Simulation summary

compound, symmetry, case, functional, result
Sc3Nb3Os8Sn2, Pm-3m, -, r2SCAN+rVV10, shear modulus 128 GPa; Young's modulus 327 GPa
ZnIn2SnN4, I-42m, (102) surface plane, r2SCAN+rVV10, surface energy 1.82 J/m²